DFT results

r²SCAN run on Fe3Co7 [C2/m], (201) surface finished: E_vac − EF = 4.39 eV